## MgZn₂Si₃N₆ in Cm, No. 8
PBE+D3(BJ) results
electron effective mass m*: 0.25 mₑ

## Ba2SrCaTi4O12 in I4/mmm
BLYP results
remark: doubtful
electron effective mass m*: 0.64 mₑ

## 2H-molybdenum ditelluride in P6₃/mmc, No. 194, freestanding sheet, 2 layers thick
PBE results
remark: doubtful
electron effective mass m*: 0.54 mₑ

## MgCd4HgSe3S3 in Cm
AM05 results
electron effective mass m*: 0.10 mₑ

## 4H-lead iodide
LDA results
electron effective mass m*: 0.31 mₑ

## GeSb2Se4 in R3m
optB86b-vdW results
remark: doubtful: the gap is so narrow that the bands may be inverted
electron effective mass m*: 0.16 mₑ

## Pb₃S₂Se in C2/m, No. 12
PBE results
remark: doubtful
electron effective mass m*: 0.15 mₑ

## ordered InTe₀.₅Se₀.₅ in P6₃mc, No. 186, freestanding sheet, 2 layers thick
LDA results
electron effective mass m*: 0.14 mₑ

## Sb2SeTe2 in R3m, sheet, 1 layer
LDA results
electron effective mass m*: 0.10 mₑ

## Y₄ScInN₆ in Cm, No. 8
PBE results
electron effective mass m*: 0.30 mₑ

## Ba₂SrCaZr₄O₁₂ in I4/mmm, No. 139
LDA results
electron effective mass m*: 0.49 mₑ

## Ge₂Sb₄SeTe₇ in Cm, No. 8
r2SCAN results
remark: doubtful: the gap is so narrow that the bands may be inverted
electron effective mass m*: 0.19 mₑ

## LiCa₃MgB₃N₆ in R-3m, No. 166
PBEsol results
electron effective mass m*: 0.39 mₑ

## BiAsSe₂Te in R3m, No. 160, freestanding sheet, 3 layers thick
PBE+D3(BJ) results
electron effective mass m*: 0.09 mₑ

## glaserite-type K₃NaSe₂O₈ in P-3m1, No. 164
PBEsol results
electron effective mass m*: 0.55 mₑ

## β-zirconium nitride chloride, freestanding sheet, 1L
PBE+D3(BJ) results
electron effective mass m*: 0.57 mₑ

## SnBiSbTe4 in R3m
rev-vdW-DF2 results
remark: doubtful: the gap is so narrow that the bands may be inverted
electron effective mass m*: 0.10 mₑ

## Sc₂Al₃GaN₆ in Cm, No. 8
PBEsol results
electron effective mass m*: 0.44 mₑ

## ordered Ga₀.₅Al₀.₅Te in P3m1, No. 156
r2SCAN+D3(BJ) results
electron effective mass m*: 0.37 mₑ

## Sc₄Sb₃AsSe₈Te₄ in R3m, No. 160
LDA results
electron effective mass m*: 0.42 mₑ

## KYSO in P2/m, No. 10
PBEsol results
electron effective mass m*: 0.49 mₑ

## Sr₄ZrTi₃O₁₂ in Im-3m, No. 229
LDA results
electron effective mass m*: 0.57 mₑ

## MoSeTe in Cm, No. 8
LDA results
remark: doubtful
electron effective mass m*: 0.53 mₑ

## hafnium trisulfide in P2₁/m, No. 11
PBE+D3(BJ) results
electron effective mass m*: 0.64 mₑ

## HfSnSi₂O₈ in Imm2, No. 44
PBEsol results
electron effective mass m*: 0.34 mₑ

## ZnCd₃Se₄O₁₂ in P-1, No. 2
PBEsol results
electron effective mass m*: 0.69 mₑ

## GeBi2Te4 in R-3m
r2SCAN+rVV10 results
electron effective mass m*: 0.16 mₑ

## Cd₄SSeTe₂ in Pmm2, No. 25
PBEsol results
electron effective mass m*: 0.05 mₑ

## Al₃In₃P₅As in P1, No. 1
PBE+D3(BJ) results
electron effective mass m*: 0.23 mₑ

## YTaO4 in P21
PBEsol results
electron effective mass m*: 1.39 mₑ

## ordered Sc₀.₅Al₀.₅N in Cm, No. 8
optB86b-vdW results
electron effective mass m*: 0.36 mₑ

## Cs2AgInClF5 in I4mm
r2SCAN results
electron effective mass m*: 0.45 mₑ